DFT results

compound	space group	system	theory	result	lab value
Hf4In2BN	P-3m1	substitutional selenium on the boron site, 1/4 substitution	rev-vdW-DF2	density of states within about 0.4 eV of the Fermi level 0.372 states/eV per atom	-
Se (selenium)	P3_121	-	PBEsol+D3	calculated widest gap near the Fermi level 0.255 eV; calculated gap between filled and empty levels 0.255 eV	band gap 1.8 eV (0 K)